Simulation summary

We ran DFT (r2SCAN) on Al3InNP2As (space group Pm) and found that its maximum zone-centre vibrational frequency of the computational cell is 596.3 cm^-1 and its energy relative to the composition-weighted average of Al4NP2As and In4NP2As in their Pm forms is 29.21 meV per atom.